r2SCAN meta-GGA run on tetragonal ZrSc2MgO (P4/mmm, no. 123) finished: volume = 17.9 Å³ per atom
SevenNet-0 (machine-learned potential) run on Au2Al2Se3S (P1) finished: volume = 21.9 Å³ per atom
r2SCAN+D3(BJ)-ATM run on cubic NbTiBa2O6 (Fm-3m, no. 225), at p = 2 GPa finished: volume = 13.0 Å³ per atom
DFT (PBEsol) run on HfZr2Pt3Ga3 (Amm2) finished: volume = 17.2 Å³ per atom